Calculated properties

According to DFT-PBEsol, the (010) surface of Nb2WCN2 in Amm2 (7.3 Å film) has a surface energy γ of 3.18 J m⁻².

According to DFT-PBEsol, the (010) facet of monoclinic NbVO5 (niobium vanadium oxide) in No. 8 (9.3 Å thick film) has an ionization potential (IP) of 6.71 eV.

In the lab, GaAs (zinc-blende, F-43m) shows a surface energy of 0.86 J/m² ((110) face). According to MACE-MPA-0 (machine-learned potential), 2H-GaAs (11-20) (8.1 Å thick film) has a surface energy γ of 0.51 J m⁻².

In the lab, SnO (P4/nmm) shows a formation enthalpy of -286 kJ/mol (298 K). According to DFT (LDA), α-SnO in P4/nmm (remark: doubtful: it includes the strain energy of another functional's geometry) has a formation enthalpy of -1.38 eV per atom.

At the PBE+D3(BJ) level, a sheet of CuSiO3 in Pmma (2 layers) (remark: not the ground state) shows a magnetic moment per atom of 0.20 μB per atom.

At the DFT-PBEsol level, an atomically thin sheet of PdNb2S6 (palladium niobium sulfide) shows a formation enthalpy of -0.93 eV per atom.

According to DFT (LDA), Cd substituting for Al (next to 12 Al) in CuAl3 in P4/mmm (1 in 24) (remark: doubtful: it includes the strain energy of another functional's geometry) has a substitutional energy of 0.69 eV.

As measured, bulk Sn (α, Fd-3m) has a band gap of 0.0 eV (0 K). According to PBE+D3(BJ), hexagonal diamond Sn (10-10) (H-terminated 8.0 Å slab) has a computed lowest direct bandgap of 0.622 eV.

According to PET-MAD-S 1.6 (machine-learned potential), trigonal Nb-Al-Mo compound NbAlMo (11-20) in No. 156 (9.0 Å thick film) has a surface energy γ of 2.39 J m⁻².

At the optB86b-vdW level, rhombohedral ordered SnS0.5Se0.5 (11-20) in No. 166 (8.3 Å thick film) shows a computed band gap of 0.75 eV.

According to DFT (LDA), a sheet of Sb4Se3Te3 in Pm (2 layers) (remark: doubtful) has an ionization potential (IP) of 4.88 eV.

At the TPSS level, Si substituting for Al (site 1 of 3) in Ti2Al5 in R-3m (5% Si) shows a DOS near EF (about ±0.4 eV) of 0.636 states/eV per atom.